First-principles data

## bare tungsten(110) versus amorphous SiO2, OH coverage 4.1 nm⁻², initial uptake of bis(diethylamino)silane with no inhibitor, precursor at 10 Pa
transition-state theory on optB88-vdW//r2SCAN+rVV10 (no better than guessing on published processes) results
remark: r2SCAN+rVV10 missed its lab check on sticking probabilities; first steps on ideal surfaces, not a film's selectivity; one patch of a glass that a learned potential made; the reference surface relaxed to a lower form; the slab has a lower form; this approach missed its lab check on selectivity; uptake on W(110) may be too high
log10 of the uptake rate on W(110) over that on SiO2 (150 °C): 0.0
log10 of the uptake rate on W(110) over that on SiO2 (250 °C): 0.0
log10 of the uptake rate on W(110) over that on SiO2 (350 °C): 0.3